DFT results

PBE+D3(BJ) predicts that a neutral S monovacancy (V(S)) (site 4 of 7) in NbW3S7Se (No. 156) (36-atom cell) has a mean radial shift ⟨Δr⟩ of the defect's first neighbours (negative if inward) of 0.108 Å and a max. displacement of host atoms of 0.186 Å.
r²SCAN+D3(BJ)-ATM predicts that Si2GeN4 (No. 74) has an atomic volume of 9 A^3/atom.
SCAN predicts that ordered GeS0.5Se0.5 (No. 11) has a conduction-band effective mass of 0.26 m₀.
DFT (PBE) predicts that a substitutional Te impurity at the P site (Te(P)) in Al2NP (No. 160) (1 in 7) has a substitution energy of 2.0 eV.